Formula; Symmetry; System; Method; Remark; Result
WC; P-6m2; WC-type structure, in hydrostatic tension; r²SCAN; past the first instability in r2SCAN; "stress under hydrostatic tension at 12% mean linear strain 65.0 GPa; stress under hydrostatic tension at 14% mean linear strain 66.6 GPa; stress under hydrostatic tension at 16% mean linear strain 66.8 GPa; stress under hydrostatic tension at 18% mean linear strain 66.1 GPa; stress under hydrostatic tension at 20% mean linear strain 64.6 GPa"
TiAl; P4/mmm; L10 structure, in hydrostatic tension; r²SCAN; run without spin, though a magnetic state lies lower at the highest stress; "stress under hydrostatic tension at 0.8% mean linear strain 2.76 GPa; stress under hydrostatic tension at 2% mean linear strain 6.40 GPa; stress under hydrostatic tension at 4% mean linear strain 11.3 GPa; stress under hydrostatic tension at 6% mean linear strain 15.0 GPa; stress under hydrostatic tension at 8% mean linear strain 17.7 GPa; stress under hydrostatic tension at 10% mean linear strain 19.5 GPa"